First-principles data

Y3Co (Pnma) by DFT-r2SCAN -> mass density 5.12 g cm⁻³, decomposition energy (negative if stable) 28 meV per atom, cohesion energy 4.30 eV per atom, density of states at the Fermi energy 0.98 per eV per atom
Hg5 O1 S4 (I-4m2) by DFT-r2SCAN -> mass density 7.91 g cm⁻³, decomposition energy (negative if stable) 169 meV per atom, cohesion energy 1.89 eV per atom, density of states at the Fermi energy 0.01 per eV per atom
Ru1 Sc3 Si3 (C2/m) by DFT-r2SCAN -> mass density 4.36 g cm⁻³, decomposition energy (negative if stable) 9 meV per atom, cohesion energy 5.54 eV per atom, density of states at the Fermi energy 0.42 per eV per atom
Cd1 Ge1 In2 N4 (I-42m) by r2SCAN+rVV10 -> mass density 6.88 g cm⁻³, decomposition energy (negative if stable) 12 meV per atom, cohesion energy 3.86 eV per atom
3R-silver ferrite by r2SCAN+U -> mass density 6.51 g cm⁻³, decomposition energy (negative if stable) -30 meV per atom; vs measured: density = 6.39 g/cm³ (delafossite, single crystal, Berman balance in toluene)
L12 NbRu3 (Pm-3m) by DFT-r2SCAN -> mass density 11.33 g cm⁻³, decomposition energy (negative if stable) 46 meV per atom, cohesion energy 6.48 eV per atom, density of states at the Fermi energy 1.03 per eV per atom
Ca1 P1 Rh1 (Pnma) by r2SCAN+rVV10 -> mass density 5.60 g cm⁻³, decomposition energy (negative if stable) 83 meV per atom, cohesion energy 4.92 eV per atom, density of states at the Fermi energy 0.44 per eV per atom
Al6 Fe1 Ga2 (P-62m) by r2SCAN+rVV10 -> mass density 4.30 g cm⁻³, decomposition energy (negative if stable) 53 meV per atom, cohesion energy 3.77 eV per atom, density of states at the Fermi energy 0.23 per eV per atom
In4As3S (I-42m) by r2SCAN+rVV10 -> mass density 5.19 g cm⁻³, decomposition energy (negative if stable) 112 meV per atom, cohesion energy 3.19 eV per atom, density of states at the Fermi energy 0.25 per eV per atom
Ag1 Au1 S1 (P21/m) by DFT-r2SCAN -> mass density 8.16 g cm⁻³, decomposition energy (negative if stable) 52 meV per atom, cohesion energy 3.18 eV per atom; vs measured: Ag1 Au1 S1 (petrovskaite): density = 9.44 g/cm³ (X-ray density)
Cr4 Se8 Sn1 (F-43m) by DFT-r2SCAN -> mass density 5.23 g cm⁻³, decomposition energy (negative if stable) 5 meV per atom, cohesion energy 3.61 eV per atom, density of states at the Fermi energy 0.14 per eV per atom
B6 C3 Hf1 Th2 (P6/mmm) by DFT-r2SCAN -> mass density 9.11 g cm⁻³, decomposition energy (negative if stable) 0 meV per atom, cohesion energy 7.17 eV per atom, density of states at the Fermi energy 0.26 per eV per atom
F6 O1 Yb4 (P42/nmc) by DFT-r2SCAN -> mass density 8.31 g cm⁻³, decomposition energy (negative if stable) 12 meV per atom, cohesion energy 5.33 eV per atom, density of states at the Fermi energy 0.50 per eV per atom
I1 Se4 Sn4 (I4/m) by r2SCAN+rVV10 -> mass density 5.64 g cm⁻³, decomposition energy (negative if stable) 50 meV per atom, cohesion energy 3.33 eV per atom, density of states at the Fermi energy 0.29 per eV per atom
Bi2 Mg1 (C2/m) by r2SCAN+rVV10 -> mass density 8.55 g cm⁻³, decomposition energy (negative if stable) 125 meV per atom, cohesion energy 2.35 eV per atom, density of states at the Fermi energy 0.40 per eV per atom
Ag2 Se4 Si1 Zn1 (Pc) by DFT-r2SCAN -> mass density 5.36 g cm⁻³, decomposition energy (negative if stable) 6 meV per atom, cohesion energy 3.22 eV per atom